First-principles data

LaRhSi (P213) by PBEsol+DMFT => maximum PM-phase persistent d-shell moment 0.034 μB, maximum equal-time d-shell moment 1.145 μB, mass enhancement m*/m 1.028
NiAg2Cu2Al5 (Cm) by PBEsol+DMFT => maximum PM-phase persistent d-shell moment 0.000 μB, maximum equal-time d-shell moment 0.927 μB, mass enhancement m*/m 1.027
AlFe2(0001) (P-3m1), thickness t = 5.1 Å by PBEsol+DMFT => maximum PM-phase persistent d-shell moment 2.072 μB, maximum equal-time d-shell moment 2.410 μB
AlCo2Ge (Fm-3m), point defect Ga_{Al}, 1 out of 8 by PBEsol+DMFT => maximum PM-phase persistent d-shell moment 0.343 μB, maximum equal-time d-shell moment 1.351 μB
Nb9Zr2 (C2/m) by PBEsol+DMFT => maximum PM-phase persistent d-shell moment 0.156 μB, maximum equal-time d-shell moment 1.755 μB, mass enhancement m*/m 1.103
FeLa (R-3m) by PBEsol+DMFT => maximum PM-phase persistent d-shell moment 0.914 μB, maximum equal-time d-shell moment 1.979 μB, mass enhancement m*/m 1.919
LaCrFeP2 (I-4m2), Co substituting for Fe, 1 in 5 by PBEsol+DMFT => maximum PM-phase persistent d-shell moment 1.536 μB, maximum equal-time d-shell moment 2.446 μB
Al3NiSc3Si2(10-10) (P-62m), thickness t = 5.7 Å by PBEsol+DMFT => maximum PM-phase persistent d-shell moment 0.032 μB, maximum equal-time d-shell moment 0.985 μB, mass enhancement m*/m 1.030
Rh2Ni3 (Immm) by PBEsol+DMFT => maximum PM-phase persistent d-shell moment 0.261 μB, maximum equal-time d-shell moment 1.265 μB, mass enhancement m*/m 1.664
Fe8Hf2TaZr (P3m1), point defect Y_{Hf} (next to 12 Fe, 3 Hf and 1 Ta), 25% Y doping by PBEsol+DMFT => maximum PM-phase persistent d-shell moment 1.054 μB, maximum equal-time d-shell moment 2.086 μB
PtSe4V (C2/m), atomically thin sheet, 2 monolayers by PBEsol+DMFT => maximum PM-phase persistent d-shell moment 1.106 μB, maximum equal-time d-shell moment 2.005 μB, mass enhancement m*/m 2.905
Mo2S7TeTi2 (P3m1), neutral point defect Mo_{Ti} (6-fold site), 36-site supercell by PBEsol+DMFT => maximum PM-phase persistent d-shell moment 0.306 μB, maximum equal-time d-shell moment 1.766 μB
Pt4SSe9V (P3m1), neutral point defect Pt_{Se} (site 9 of 9), 45-site supercell by PBEsol+DMFT => maximum PM-phase persistent d-shell moment 1.537 μB, maximum equal-time d-shell moment 2.222 μB
CrFe3Ta2 (R-3m), neutral point defect Ta_{Cr}, 24-site supercell by PBEsol+DMFT => maximum PM-phase persistent d-shell moment 0.739 μB, maximum equal-time d-shell moment 2.051 μB
Rh3Sn(10-10) (P63/mmc), thickness t = 4.8 Å by PBEsol+DMFT => maximum PM-phase persistent d-shell moment 0.208 μB, maximum equal-time d-shell moment 1.276 μB, mass enhancement m*/m 1.281
NbIrCo4 (F-43m), Mn substituting for Co, 1 in 16 by PBEsol+DMFT => maximum PM-phase persistent d-shell moment 2.525 μB, maximum equal-time d-shell moment 2.996 μB